Computed values

| Compound | Theory | Remark | Result |
|---|---|---|---|
| Cu(111) on HfSiO4(101) (zircon structure) | r²SCAN+rVV10 with HSE06 band edges | - | n-type Schottky barrier height 3.78 eV |
| trigonal zirconium ditelluride (0001) on a trigonal CaZn2P2 (0001) substrate | r²SCAN+rVV10 with HSE06 band edges | this method failed a lab check: a barrier's change between two metals on one substrate | n-type Schottky barrier height 1.47 eV; p-type Schottky barrier height 0.0231 eV |
| cubic yttrium hexaboride (110) on a trigonal lanthanum oxysulfide (01-11) substrate | r²SCAN+rVV10 with HSE06 band edges | this method failed a lab check: a barrier's change between two metals on one substrate | n-type Schottky barrier height 1.41 eV; p-type Schottky barrier height 2.68 eV |
| fcc palladium (100) on a cubic lanthanum aluminate (100) substrate, fit 2 | r²SCAN+rVV10 with HSE06 band edges | this method failed a lab check: a barrier's change between two metals on one substrate | n-type Schottky barrier height 2.08 eV; p-type Schottky barrier height 2.79 eV |